Computed values

At the DFT (r2SCAN) level, AcAlN2 (P21/c) shows a density of 7.47 g/cm3 and an E_coh of 5.64 eV/atom.
At the DFT (r2SCAN) level, BaAuSi (Pmmm) shows a net magnetization of 0.00 μB per atom.